SevenNet-0+D3(BJ) (machine-learned potential) run on Bi3SbS3Te3 in Pm, -1.6% uniaxial strain along [010] finished: energy relative to the unstrained cell = 0.793 meV/atom, uniaxial stress, positive in tension = -0.542 GPa
LDA run on zincblende Si0.5Ge0.5, +0.5% biaxial strain in the (111) plane finished: energy relative to the unstrained cell = 0.641 meV/atom, mean in-plane stress, positive in tension = 0.946 GPa
PBEsol+U run on 2H-YCuO2 in P63/mmc, +0.8% uniaxial strain along [0001] finished: energy relative to the unstrained cell = 0.593 meV/atom, uniaxial stress, positive in tension = 1.741 GPa
r2SCAN run on Rb2HfCl2I4 in C2/m, +1% uniaxial strain along [100], other dimensions held finished: energy relative to the unstrained cell = 0.279 meV/atom, uniaxial stress, positive in tension = 0.226 GPa
r2SCAN run on MgCd2HgS4 in Pm, +2.4% uniaxial strain along [001], other dimensions held finished: energy relative to the unstrained cell = 3.651 meV/atom, uniaxial stress, positive in tension = 1.944 GPa
r2SCAN run on InB3N4 in Cm, -0.5% biaxial strain in the (001) plane finished: energy relative to the unstrained cell = 0.839 meV/atom, mean in-plane stress, positive in tension = -2.757 GPa
r2SCAN run on cubic spinel Ge2SiN4, +2% biaxial strain in the (111) plane finished: energy relative to the unstrained cell = 15.68 meV/atom, mean in-plane stress, positive in tension = 12.92 GPa
MS0 run on GaAl2N2P in Cm, +2.4% biaxial strain in the (100) plane, other dimensions held finished: energy relative to the unstrained cell = 15.55 meV/atom, mean in-plane stress, positive in tension = 7.598 GPa